Ag2ZnGeTe4 in I-4, tetragonal / r2SCAN+rVV10 / energy offset between the first and second valence bands 0.08 eV
Ca4BiSbS in Cmcm, orthorhombic / r2SCAN+rVV10 / calculated direct gap E_g^dir 1.23 eV / calculated fundamental gap including spin–orbit effects 0.80 eV